r²SCAN predicts that an O atom (bonded to 3 In and 1 Zn; 2.71 Å from the defect) at an O vacancy (charge +2; the missing O was bonded to 3 In and 1 Zn; nearest metals In at 2.2 Å, In at 2.4 Å, Zn at 2.7 Å, In at 2.7 Å and Zn at 2.9 Å) in a-In–Ga–Zn–O with cation ratio In:Ga:Zn = 3:1:1 (remark: such values missed their lab check; a learned potential made the glass) has a ¹⁷O quadrupolar coupling constant C_Q of 3.35 MHz and a η_Q of 0.86. r2SCAN on HSE06 geometries gives the Cr_{Al} defect in AlN (aluminum nitride) (charge 0, spin 3/2, about Cs symmetry, nucleus: Cr with 4 N at 1.95 to 1.98 Å, part of the defect and with the most spin) (remark: not checked against measurements) a C_Q(⁵³Cr) of -25.1 MHz. r²SCAN predicts that a Ga atom (bonded to 4 O; 3.82 Å from the defect) at an O vacancy (charge 0; the missing O was bonded to 2 Ga and 1 Zn; nearest metals Ga at 1.2 Å, Ga at 1.6 Å, Zn at 2.1 Å, Zn at 2.8 Å and Ga at 3.2 Å) in amorphous oxide of Ga and Zn in the atomic ratio 1:1 (remark: such values missed their lab check; a learned potential made the glass; the sign means little, as η is near 1) has a ⁷¹Ga quadrupolar coupling constant C_Q of 19.9 MHz and a η_Q of 0.92. HSE predicts that the (S_{C} + Va_{C}) complex in cubic diamond (carbon) (net spin moment: 1 μB for charge -1, 0 μB for charge -2) has a (-/2-) thermodynamic transition level above the valence band edge of 4.60 eV and a (-/2-) thermodynamic transition level below the conduction band edge of 0.69 eV. HSE06 on r2SCAN geometries predicts that an H atom (neighbours Ga at 1.57 Å (which has 4 O); nearest O at 2.60 and 2.63 Å) at an O vacancy holding two H (charge +2; as one H on metal and a hydroxyl; the missing O was bonded to 3 Ga; nearest metals Ga at 1.8 Å, Ga at 2.3 Å, Ga at 2.7 Å, Ga at 3.0 Å and Ga at 3.0 Å) in amorphous oxide of In and Ga in the atomic ratio 1:2 (remark: such values missed their lab check, which had only other elements; a learned potential made the glass) has a quadrupolar coupling C_Q(²H) of 0.074 MHz and a η_Q of 0.09. HSE06 on r2SCAN geometries predicts that an O atom (bonded to 3 In and 1 Zn; 3.32 Å from the defect) at an O vacancy (charge +2; the missing O was bonded to 2 In and 1 Zn; nearest metals In at 2.4 Å, Zn at 2.6 Å, In at 2.8 Å, In at 3.0 Å and In at 3.1 Å) in amorphous In-Zn oxide (In:Zn = 2:1) (remark: such values missed their lab check; a learned potential made the glass; the sign means little, as η is near 1) has a ¹⁷O quadrupolar coupling constant C_Q of -2.55 MHz. r²SCAN predicts that Pca2₁ HfO2 with 6.25% Sc on cation sites, compensated by vacancies on 1.56% of O sites (film constrained in plane to the (111) net of the polar phase, biaxially strained by -2%, own lowest-energy orientation, alloy modeled by one Hf30Sc2O63 SQS) (remark: not checked against measurements) has a shortest edge length of the pseudo-cubic unit cell of 5.002 Å, an intermediate axis length of the pseudocubic unit cell of 5.038 Å and a length of the longest pseudocubic cell edge of 5.191 Å. r²SCAN gives InAs (indium arsenide) in F-43m (under equibiaxial tensile strain in the (110) plane, relaxed along the normal) (remark: not checked against measurements) an ideal biaxial tensile strength σ_id (first peak in true stress) of 9.88 GPa, an in-plane equibiaxial strain ΔL/L_0 at the stress peak of 18 % and an ideal strength normalized by the biaxial modulus of 0.087. ωB97M-V without VV10//ωB97X-D3(BJ) predicts that gaseous YPhCl2 (name: dichloro(phenyl)yttrium) has a dipole moment of 3.54 D. r2SCAN ΔSCF on r2SCAN+rVV10 geometries predicts that a C atom (in C2H6O3P; bonded to 3 H and O; one of 2 alike) of the adsorbed product of the step O-H* + PO(OMe)3 → O-PO(OMe)2* + MeOH on α-cristobalite SiO2(101) surface with 4.9 single silanol groups per nm² (adsorbed at a surface density of 0.61 × 10¹⁴ per cm²) (remark: its lab check passed, but had no case like this; the product may have lower forms) has a C 1s core-level binding energy (CLBE, from the surface's pre-adsorption vacuum level, aligned to one measured peak) of 292.55 eV. HISS gives In on Al's site near the interface of Al2O3 on As-terminated In0.5Ga0.5As(001) (0.4 Å into the amorphous Al2O3 from interface 1, the upper (001) face of In0.5Ga0.5As terminated in arsenic, at a site bonded to 4 oxygen atoms) (remark: one site in one model; a metastable level in HSE06; includes a wider rearrangement of the stack; not converged with the cell's size; the same calculation in HSE06 missed its lab check) an E_t − E_v (-1/-2), In0.5Ga0.5As of 0.23 eV. r2SCAN on r2SCAN+rVV10 geometries gives an F atom (bonded to In of the surface; one of 2 alike) of reacted SF6 (split into F3S (with no bond to the surface), 2 × F (on In) and F (on P)) on clean InP(110) surface (adsorbed at a surface density of 0.68 × 10¹⁴ per cm²) (remark: other products may be lower) a ground-state partial charge on F from Bader analysis of -0.71 e, a Q_Bader of F (final state, incl. core-hole charge) of -0.02 e and a ΔN_Bader of the adsorbate (core-hole state minus ground state, overestimates charge transfer) of 0.19. r2SCAN+rVV10 gives H adsorbed on clean ZrN(100), coverage 19.1 nm⁻² (periodic surface cell, 0.84 nm² in area) (remark: a rebuilt layer, which a real surface needn't reach) a Bader charge before modification (mean), lifted surface N bonded to 3 added H of -1.93 e, an average Bader charge after modification on lifted surface N bonded to 3 added H of -1.20 e, a mean intact N–Zr back-bond length prior to modification for a raised surface N atom that binds 3 added H of 2.293 Å and an average length of the intact N–Zr back bonds after surface modification (lifted surface N bonded to 3 added H) of 2.342 Å. harmonic transition-state theory on rev-vdW-DF2 gives MoO–acac bond cleavage in MoO(acac)*, leaving MoO* and acac*, on Mo(321) (acac: acetylacetonate) (remark: this method missed its lab check on barriers) a log10(k_f/s⁻¹) at 200 °C of 6.0, a log10(k_f/s⁻¹) at 300 °C of 7.3, a log10(k_f/s⁻¹) at 400 °C of 8.2 and a log10 of the reverse rate constant in s⁻¹ at 300 °C, per site at unit coverages of 9.0. HISS gives N substituting for O, with H added, near the a-Al2O3/a-In3GaZn2O8 interface (z = 6.9 Å into amorphous In3GaZn2O8, with z = 0 at interface 1) (remark: one site in one model; shallow levels aren't counted; includes a wider rearrangement of the stack; a more oxidized form may be more stable; its depth differs with its charge) an energetically favored charge state with the Fermi level at the top of the valence band of amorphous In3GaZn2O8 of 6 e and a most stable charge state when E_F lies at the CBM of a-In3GaZn2O8 of 0.00 e. HSE06 on r2SCAN geometries predicts that a Ga atom (bonded to 4 O; 3.51 Å from the defect) at an O vacancy with one H 4.2 Å away (charge -1; as H on metal; the missing O was bonded to 2 In, 1 Ga and 1 Zn; the metals nearest to the vacant site are In at 1.6 Å, In at 2.0 Å, Zn at 2.2 Å, Ga at 3.3 Å and Ga at 3.4 Å) in amorphous InGaZnO4 (remark: such values missed their lab check; a learned potential made the glass; metals trap two of the electrons, and in HSE06 such forms are almost never as stable as charge +1) has a ⁷¹Ga quadrupolar coupling constant C_Q of -11.5 MHz.